Calculated properties

| compound | space group | case | method | remark | result |
|---|---|---|---|---|---|
| monoclinic B12 Cu6 O25 | C2 | (31-1) slab | r2SCAN meta-GGA | may be polar | surface energy per unit area 0.98 J m-2 |
| orthorhombic As1 Mn1 Ni1 | Pnma | - | r2SCAN meta-GGA | - | formation energy from the elements -0.40 eV per atom |
| monoclinic Pt2 Se6 Sn1 V1 | Pm | - | r2SCAN+rVV10 | - | V/N 21.7 Å³/atom |
| trigonal Ac1 O2 P1 Th1 | P3m1 | - | r2SCAN meta-GGA | - | G-modulus 61 GPa; elastic modulus (E) 156 GPa |